Calculated properties

With r2SCAN, we obtain for a nanosheet of CdPSe₂S an electron affinity of 4.05 eV.